TeSO4 [C2/c, #15]
functional: r2SCAN+rVV10 shifted to the HSE06 gap
refractive index extrapolated to infinite wavelength: 1.80
high-frequency dielectric constant: 3.24
index of refraction at 589 nm: 1.85
birefringence Δn at long wavelengths: 0.297
birefringence (λ = 589 nm): 0.326
reciprocal dispersive power: 23

Sc2Ba3O7 [I4/mmm, #139]
functional: r²SCAN
Im ε_inter at ħω = 3 eV: 0.03
Im ε_inter at ħω = 5 eV: 0.10

dinickel boride (Ni2B) [C2/m, #12]
functional: r²SCAN
mean Bader effective charge QB of Ni: 0.09 e
mean Bader effective charge QB of B: -0.18 e

Sr4SbBr5 [Immm, #71]
functional: r2SCAN+rVV10 shifted to the HSE06 gap
refractive index extrapolated to infinite wavelength: 2.03
high-frequency dielectric constant: 4.12
index of refraction at 589 nm: 2.31
birefringence Δn at long wavelengths: 0.068
birefringence (λ = 589 nm): 0.492
optical absorption edge at 1 μm⁻¹ (direct transitions only): 2.10 eV

InRh2Si [Pmmn, #59]
functional: r²SCAN
rhodium 4d density of states at the Fermi energy per eV per rhodium atom: 0.28
indium 5s density of states at the Fermi energy per eV per indium atom: 0.044
indium 5p density of states at the Fermi energy per eV per indium atom: 0.29
silicon 3p density of states at the Fermi energy per eV per silicon atom: 0.14

LiMnO5P [P-1, #2]
functional: r2SCAN+U
C45: 19.2 GPa
C46: -0.8 GPa
C56: 8.1 GPa

Pt8LaBaB2 [P6/mmm, #191]
functional: r²SCAN
DOS at the Fermi level: 0.24 per eV per atom

ZnAg2SiO4 [Pc, #7]
functional: HSE06
theoretical direct band gap: 2.33 eV
theoretical Eg^SOC: 2.17 eV